BP(110) on an AlInP$_{2}$(112) [zincblende (110)] substrate was studied in r²SCAN+rVV10, where its work of separation per unit area equals 1.68 J/m², its shortest interatomic distance across the interface equals 1.96 Å and its interface dipole (ID) equals 0.853 eV.